Simulation summary

Within r²SCAN ΔSCF on r²SCAN+rVV10 geometries, a surface Cu atom (bonded to H and 9 Cu; 0.1 Å above the adsorbate-free surface's top heavy atom; one of 3 alike) beside the adsorbed product of the step aniline → NHPh* + H* (aniline dissociates at a bond to H) on Cu(111) (clean surface) (surface coverage 1.14 nm⁻²) (remark: its lab check passed, but had no case like this; the product may have lower forms) is found to have an EB(Cu 2p3/2) (EF = 0, calibrated to one experimental line) of 932.71 eV, a ΔBE(Cu 2p3/2) vs. the substrate peak of -0.09 eV, a Cu 2p3/2 core-level shift excluding final-state screening, relative to the same line of the substrate of -0.12 eV and a Cu 2p3/2 core-level shift from the substrate line (final-state part only) of 0.03 eV.